Calculated properties

- tetragonal Nb2Ir2In (P4/mbm, no. 127), Sn replacing In, 1 of 6 replaced: optB88-vdW DOS within ~0.4 eV of E_F 0.528 states/eV per atom
- hexagonal Ti2AlN (P63/mmc, no. 194), Bi replacing Ti, 1 of 16 replaced: DFT (r2SCAN) DOS within ~0.4 eV of E_F 0.441 states/eV per atom
- tetragonal Nb3Cu (P4/nmm, no. 129), neutral Nb vacancy (next to 5 Cu and 4 Nb), 32-site supercell: vdW-DF2 DOS within ~0.4 eV of E_F 0.978 states/eV per atom
- rock-salt CdO: AM05+U DOS within ~0.4 eV of E_F 0.271 states/eV per atom